[r2SCAN+rVV10] H/4H-SiC(0001) (one H on every first-layer Si), Mo(CO)6 adsorbed, surface cell area 0.98 nm² (remark: on the hexagonally stacked one of this polytype's two terraces): change in the cell's dipole moment on adsorption (positive if its positive end points outward) = 0.01 e Å, zero-point correction to the adsorption energy = 0.01 eV, harmonic entropy of adsorption (250 °C, 1 bar) = -161 J/(mol K)
[r2SCAN+rVV10] amorphous Si3N4 film surface with NH2 and NH site densities of 4.3 and 4.3 nm⁻², respectively, H2 adsorbed on a full inhibitor layer of HCOOH (bound by HCOOH + NH2* → CHO2* + NH3; 4.3 per nm²), surface cell area 1.16 nm² (remark: one patch of a glass that a learned potential made; the slab has a lower form): change in the cell's dipole moment on adsorption (positive if its positive end points outward) = 0.00 e Å, zero-point correction to the adsorption energy = 0.06 eV, harmonic entropy of adsorption (250 °C, 1 bar) = -78 J/(mol K)
[r2SCAN+rVV10] hydrogen-terminated silicon (110) surface with one H atom on each topmost Si, butanethiol adsorbed, surface cell area 1.25 nm²: change in the cell's dipole moment on adsorption (positive if its positive end points outward) = -0.02 e Å, zero-point correction to the adsorption energy = 0.01 eV, harmonic entropy of adsorption (250 °C, 1 bar) = -160 J/(mol K)
[r2SCAN+rVV10] amorphous SiO2 with 4.1 OH per nm², H2O adsorbed on a full inhibitor layer of butylphosphonic acid (bound by BuPO3H2 + OH* → PC4H10O3* + H2O; 3.4 per nm²), 1.45 nm² cell (remark: one patch of a glass that a learned potential made; the slab has a lower form): change in the cell's dipole moment on adsorption (positive if its positive end points outward) = 0.03 e Å, zero-point correction to the adsorption energy = 0.08 eV, harmonic entropy of adsorption (250 °C, 1 bar) = -146 J/(mol K)